{"compound": "IrPd3", "space_group": "Pm-3m", "method": "SevenNet-0 (machine-learned potential)", "formation energy [eV per atom]": 0.15}
{"compound": "monoclinic As2BIn4PSb2", "space_group": "Cm, no. 8", "method": "DFT (PBEsol)", "longitudinal speed of sound in a polycrystal [km/s]": 4.200, "transverse speed of sound in a polycrystal [km/s]": 2.308, "elastic Debye temperature [K]": 257.3}